{"formula": "ordered AlP0.25As0.75", "sg": "Pmm2", "case": "-1.5% axial strain in the [001] direction", "xc": "DFT-r2SCAN", "mean atomic volume [Å^3/atom]": 22.1}